HSE12s gives MgPb2As2 in C2/m a theoretical electronic band gap of 0.00 eV.
hybrid DFT (HSE06) predicts that TlK2CsCl4 in P2/m, monoclinic has a theoretical electronic band gap of 5.12 eV.